DFT results

Ga3Al3PSb5 in Pmm2, neutral Al-on-Ga antisite (site 2 of 3), 24-atom cell
functional: r²SCAN0
calculated largest spacing between adjacent energy levels near the Fermi level: 1.795 eV
calculated occupied-unoccupied gap: 1.795 eV

La₄N₂SSe₂ in C2/m
functional: GGA-PBEsol
atomic volume: 23.5 Å³/atom

PbTe₂ in Pa3̄, neutral lead vacancy defect (v_Pb), 24-atom cell, Pb-rich
functional: LDA
ΔEf: 1.54 eV

Mg₄Sc₄CoNi in Cmmm
functional: SevenNet-l3i5 (machine-learned potential)
S-wave velocity of the polycrystalline material: 2.458 km s⁻¹
Debye temperature from elastic constants: 302.4 K

A15 V₃Al
functional: r²SCAN+rVV10
density of states within about 0.4 eV of the Fermi energy: 1.425 states/eV per atom

In2S2Se in R-3m, sheet, 1 layer
functional: LDA
calculated electronic band gap: 0.57 eV

ordered Ga₀.₇₅Al₀.₂₅As in Pmm2, neutral aluminum-on-arsenic antisite defect (Al_As) (next to 2 Al and 2 Ga), 32-atom cell
functional: GGA-PBEsol
average outward relaxation of the first-neighbor shell around the defect: 0.052 angstrom
displacement d_max of the most displaced host atom: 0.115 angstrom

ScFeAl₂ in P4/mmm
functional: GGA-PBEsol
remark: doubtful: it relaxed to a cell whose proportions differ from the given one's by over 8%
elastic modulus C12: 92.03 GPa
elastic modulus C13: 78.56 GPa
elastic modulus C33: 175.7 GPa
elastic modulus C44: 99.15 GPa
highest spin magnetic moment among all atomic sites: 0.243 μB
VRH Poisson's ratio: 0.232

Ti2GaSnGe2 in P1
functional: r²SCAN
calculated electronic band gap: 0.00 eV

Y2Pt2Bi in P4/mbm, (100) surface, 11.8 Å film
functional: r²SCAN+SOC
electron work function: 3.37 eV

perovskite KVF3 in Pm-3m, Ba substituting for K, 1 in 8
functional: r²SCAN+D3(BJ)-ATM
remark: not the ground state
cell spin magnetic moment: 24.93 μB
highest spin magnetic moment among all atomic sites: 2.466 μB

SrCuSeF in P4/nmm, (100) facet, 8.0 Å film
functional: N12-SX
remark: doubtful: it includes the strain energy of another functional's geometry
surface formation energy: 0.53 J/m^2